Formula & Case & Theory & Remark & Defect formation energy with E_F halfway between the VBM and CBM [eV] \\
\hline
perovskite LaTmO3 & thulium-on-lanthanum antisite defect, in the growth that favours it most & r²SCAN with HSE06 band edges & further charges may be stable & 0.92 \\